DFT results

[r²SCAN] orthorhombic Co2Ca2BSi (Immm, orthorhombic), -3% biaxial strain in (100), no Poisson relaxation: lowest zone-center optical phonon frequency (negative if imaginary) = 108.2 1/cm
[GGA-PBEsol] Fe2InGe (Fm-3m) (remark: not the ground state): lowest zone-center optical phonon frequency (negative if imaginary) = 61.75 1/cm
[BLYP] tetragonal Co2LaGeP (I4mm, tetragonal) (remark: doubtful: it includes the strain energy of another functional's geometry): formation energy from the elements = -0.63 eV per atom
[MACE-MPA-0 (machine-learned potential)] cubic Ta2VNb (Fm-3m, cubic): formation energy from the elements = 0.03 eV per atom
[GGA-PBEsol] cubic MnVCs2F6 (Fm-3m, cubic): formation energy from the elements = -2.52 eV per atom
[PET-MAD-S 1.6 (machine-learned potential)] LaWN3 (Pmc21): atomic volume = 13.0 Å³ per atom
[GGA-PBEsol] tetragonal ordered Mg0.6Zn0.4Se (I-4m2, tetragonal): electron effective mass = 0.15 m₀
[r²SCAN] hexagonal Al5Cu3 (P-6m2, hexagonal): density of states N(E) averaged over approximately EF ± 0.2 eV = 0.243 states/eV per atom